First-principles data

We ran LAK on r²SCAN geometries on an O atom (bonded to 4 In at 2.06 to 2.36 Å) in amorphous InZnO_x (In/Zn = 5/1) (pristine, quenched model 2) (remark: such values missed their lab check; a learned potential made the glass) and found that its quadrupole coupling C_Q of ¹⁷O is -2.20 MHz.
When antifluorite Ir2P is calculated with RPBE (remark: not checked against measurements; the lattice has imaginary phonons at 295 K in one or more functionals), the ballistic conductance per area (across the (001) plane) is 0.778 ×10¹⁵ S/m², the ballistic conductance per area (across the (110) plane) is 0.801 ×10¹⁵ S/m², the ballistic conductance per area (across the (111) plane) is 0.821 ×10¹⁵ S/m² and the ballistic conductance per area (mean over all planes) is 0.798 ×10¹⁵ S/m².
When gaseous TiCl2(NMe2)2 is calculated with PBE0-D3(BJ), the shortest Ti-Cl distance (centre to ligand) is 2.230 Å, the longest Ti-Cl distance (centre to ligand) is 2.241 Å, the Ti-N distance (centre to ligand) is 1.848 Å, the intrinsic atomic orbital charge on the central Ti is 1.25 e and the Bader charge on the central Ti is 2.07 e.
We ran RPBE//rev-vdW-DF2 on Ru(CO)2* dissociation into Ru(CO)* and CO* on Ru(0001) (remark: this method puts whole depositions too far uphill) and found that its reaction energy (each species adsorbed separately) is -0.23 eV.
We ran r2SCAN on Cl substituting for Si at the Σ3 (112)[1-10] symmetric tilt grain boundary in fluorite CoSi2 (substituting on the most compressed Si site, one solute atom per 1.04 nm²) (remark: not checked against measurements) and found that its segregation energy from a substitutional site in bulk CoSi2 (negative if bound) is -0.42 eV.
When an O atom (neighbours Zn at 1.89 Å (which has 4 O), Zn at 1.98 Å (5 O), In at 2.13 Å (6 O), In at 2.22 Å (4 O); 3.19 Å from the defect) at an O vacancy (charge 0; the missing O was bonded to 2 In and 2 Zn; nearest metals Zn at 1.5 Å, In at 1.9 Å, In at 2.4 Å, Zn at 2.6 Å and Zn at 3.0 Å) in amorphous InZnO_x (In/Zn = 1/3) (1 eV line broadening, absolute energy scale set by the measured peak of ZnO) is calculated with r²SCAN with a full core hole (remark: such values missed their lab check; a learned potential made the glass; it may ionize in a larger cell; includes a lasting rearrangement of the glass), the onset of the O K-edge absorption (where the cross-section reaches 0.25 Mb) is 531.68 eV, the centroid of the O K-edge absorption (over 528 to 548 eV) is 538.67 eV, the peak energy of the O K-edge absorption (1st of 2 peaks) is 537.9 eV and the peak energy of the O K-edge absorption (2nd of 2 peaks) is 545.6 eV.
We ran r2SCAN on an In atom (bonded to 6 O; 3.08 Å from the defect) at interstitial H (charge -1; as H on metal; nearest metals Zn at 1.6 Å, In at 2.3 Å, In at 2.5 Å, Zn at 2.8 Å and In at 3.1 Å) in amorphous In-Zn oxide (In:Zn = 1:2) (remark: not checked against measurements; a learned potential made the glass; the structure isn't a minimum in HSE06; usually not the lowest form at this charge; includes a lasting rearrangement of the glass; without the cell's charged background, about 0.2 eV higher per unit of positive charge; with the core hole its sign may differ) and found that its initial-state In 1s binding-energy shift (relative to its element's mean in the defect-free film) is -0.28 eV and its initial-state In 1s binding-energy shift (relative to the same atom without the defect) is -0.28 eV.
We ran RPBE//r²SCAN+rVV10 on the reaction 1/2 O2(g) → O(surface) on originally adsorbate-free diamond(100) with rows of non-buckled dimers in 2×1 order, with 7.9 O nm⁻² added by adsorption (simulation cell with a 1.01 nm² cross-section parallel to the surface) (remark: r2SCAN+rVV10 missed its lab check on metals; a rebuilt layer, which a real surface needn't reach; r2SCAN+rVV10's magnetism here may be an artefact) and found that its mean reaction energy (from zero up to this coverage) is -2.38 eV and its mean reaction energy (from 4.0 per nm² up to this coverage) is -2.20 eV.
We ran transition-state theory on optB88-vdW//r²SCAN+rVV10 on HfCl4 adsorbed on a full inhibitor layer of bis(dimethylamino)dimethylsilane (bound by SiMe2(NMe2)2 + H* → SiC4H12N* + C2H7N; 2.0 per nm²) on β-Si3N4(0001) with surface group densities of 6.0 nm⁻² (OH) and 6.0 nm⁻² (NH) (at a gas pressure of 10 Pa, in a 1.50 nm² simulation cell) (remark: not checked against measurements; the slab has a lower form; with estimated vibrations) and found that its log10 of the equilibrium fractional coverage by the intact molecule, ignoring reactions (250 °C) is -5.8.
We ran B2GP-PLYP-D3(BJ)//ωB97X-D3(BJ) on the gas-phase dissociative ionization e⁻ + Ti(NMe2)2(OH)2 → Ti(NMe2)(OH)2 + NMe2⁺ + 2 e⁻ (remark: not checked against measurements; a ground state's spin is unsure; the ion is taken intact, though it has a lower isomer) and found that its thermochemical threshold energy at 0 K is 12.05 eV.
We ran r2SCAN on polar orthorhombic HfO2 (space group Pca2₁) ((001) thin film, +1% biaxial misfit strain, collective polarization reversal with O²⁻ moving across the cation layers, via space group Pbcm) (remark: not checked against measurements) and found that its switching barrier is 186.9 meV per formula unit and its spontaneous polarization (half the charge switched along c) is 70.6 μC/cm².
We ran PBEsol on tetragonal (P42/nmc) ZrO2 with Be on 3.12% of the cation sites and compensating vacancies on 1.56% of the O sites (clamped to the polar phase's (001) plane at -2% biaxial strain, in its own lowest orientation, one quasi-random Zr31BeO63 cell) (remark: not checked against measurements) and found that its shortest edge of the pseudocubic cell is 4.967 Å, its middle edge of the pseudocubic cell is 5.098 Å and its longest edge of the pseudocubic cell is 5.148 Å.